Simulation summary

α-gallium nitride, complex of an interstitial Li atom and a Ca-for-Ga substitution, net charge 0 e | r²SCAN (remark: such values missed their lab check, which had only other elements) | initial-state Ga 2p binding-energy shift from the perfect crystal (one atom 1.9 Å from the defect's centre) 0.19 eV | initial-state Ga 2p binding-energy shift from the perfect crystal (mean over 2 atoms 2.0 Å from the defect's centre) 0.13 eV | initial-state Ga 2p binding-energy shift from the perfect crystal (mean over 2 atoms 3.8 Å from the defect's centre, the lower in value of 2 sorts there) 0.41 eV | initial-state Ga 2p binding-energy shift from the perfect crystal (one atom 3.8 Å from the defect's centre, the higher in value of 2 sorts there) 0.44 eV